Calculated properties

| formula | space group | case | method | remark | result |
|---|---|---|---|---|---|
| TiWCoCu | Pmmm, No. 47 | +2% uniaxial strain along [001] | r2SCAN meta-GGA | - | lowest optical phonon at the zone centre (negative if imaginary) 136.5 cm⁻¹ |
| LiScNiSn | F4̄3m, No. 216 | - | DFT (PBEsol) | doubtful | mean electron mass 1.09 m_e |
| Ti2CN | P3m1 | - | r2SCAN+SOC | - | calculated band gap 0.00 eV |
| LiZrRuSb | F4̄3m, No. 216 | - | HSE06 hybrid DFT | - | energy of formation -0.82 eV/atom |
| Sr2PbO4-type cadmium stannate | - | -1.2% biaxial strain in the (100) plane | evGW@r2SCAN | - | calculated smallest direct gap 2.133 eV |
| MgSc₂Rh | P4mm, No. 99 | at 6 GPa | HSE06 hybrid DFT | - | net moment 0.25 μB/atom |
| AlB2-type BaGa₂ | P6/mmm, No. 191 | - | DFT-LDA | - | energy of formation -0.56 eV/atom |
| 1T-HfSe2 | P-3m1 | - | rVV10 | - | volume 25.8 Å³/atom |
| Ni₂AgSn₂ | P3m1, No. 156 | - | DFT (PBEsol) | without LO-TO splitting | top optical phonon 243 cm-1 |
| MgCd₂HgTe₄ | P4̄2m, No. 111 | - | HISS | - | volume 34.4 Å³/atom |
| La2Ru2SiGe | Imma | - | DFT (PBEsol) | - | bulk modulus 79 GPa |
| TiTa₂Sb | P4₂/mmc, No. 131 | - | HSE06 hybrid DFT | - | density of states within about 0.2 eV of the Fermi level 0.828 states/eV per atom |
| Ga₂B₂As₃Sb | R3m, No. 160 | - | r2SCAN meta-GGA | - | elastic Debye temperature 420.7 K |
| Ca3InO | Pm-3m | at 6 GPa | WC | - | volume 20.4 Å³/atom |
| NiCo₃ | Pmmm, No. 47 | - | DFT (PBEsol) | - | lowest optical phonon at the zone centre (negative if imaginary) 149.9 cm⁻¹ |
| Si3C | C2/m | +0.75% biaxial strain in the (001) plane | DFT (PBEsol) | - | volume 14.7 Å³/atom |
| W2Al2S5O3 | P1 | - | r2SCAN meta-GGA | - | bulk modulus 101 GPa |
| MgCd₃Se₂Te₂ | Amm2, No. 38 | - | PET-MAD-S 1.6 (machine-learned potential) | - | volume 31.4 Å³/atom |
| NaClF₂ | P6₃/mmc, No. 194 | - | TM | - | calculated smallest direct gap 2.332 eV |
| Pb3S2Te | P-3m1 | - | r2SCAN+rVV10 | - | calculated band gap 0.80 eV |
| Sb₃Al₂AsN₂P₂ | Cm, No. 8 | on the lattice of In3Al2AsN2P2 | HSE06 hybrid DFT | - | density of states within about 0.2 eV of the Fermi level 0.171 states/eV per atom |
| ZrAuAl | P6₃/mmc, No. 194 | - | r2SCAN meta-GGA | - | lattice constant a 4.429 Å; lattice constant c 6.502 Å; density 9.476 g/cm³; mean distance to the nearest neighbour 2.715 Å; shortest distance from Au to its first shell of neighbours 2.557 Å; longest distance from Au to its first shell of neighbours 2.557 Å |
| PbTiO₃ (lead titanate) | P2₁/m, No. 11 | +3% biaxial strain in the (100) plane | r2SCAN-L | - | energy relative to the unstrained cell 6.474 meV/atom; mean in-plane stress, positive in tension 2.545 GPa |
| Rh₂CdIn₃ | Fmmm, No. 69 | - | r2SCAN meta-GGA | - | energy of formation -0.41 eV/atom |
| Al₄SnSiTe₂ | I4̄, No. 82 | - | r2SCAN meta-GGA | - | lowest optical phonon at the zone centre (negative if imaginary) 72.58 cm⁻¹ |
| I-copper tungsten sulfide | - | - | r2SCAN+rVV10 | without LO-TO splitting | top optical phonon 462 cm-1 |
| Sn₄S₇Te | R3m, No. 160 | - | PET-OMat-S (machine-learned potential) | - | bulk modulus 35 GPa |
| LaPdSi | I4₁md, No. 109 | - | HSE06 hybrid DFT | - | density of states within about 0.2 eV of the Fermi level 0.449 states/eV per atom; shear modulus (Hill average) 30.62 GPa; Young's modulus (Hill average) 83.23 GPa; elastic constant C11 135.5 GPa; elastic constant C12 73.89 GPa; elastic constant C13 77.57 GPa |
| FeAlGe | P4/nmm, No. 129 | - | PBEsol+DMFT | - | largest lasting moment of a d shell in the paramagnet 0.249 μB; largest instantaneous moment of a d shell 1.658 μB; mass enhancement of the quasiparticles 1.331 |
| MgBe₂SeS₂ | Cc, No. 9 | +2.4% uniaxial strain along [001] | PBE0-1/3+SOC | - | volume 17.9 Å³/atom |
| YPd | Cmcm | -1.2% uniaxial strain along [010] | r2SCAN meta-GGA | - | longest distance from Pd to its first shell of neighbours 3.013 Å; mean transverse strain 0.449 % |
| Sr2GeO4 | I4/mmm | - | r2SCAN meta-GGA | - | static permittivity 15.6 |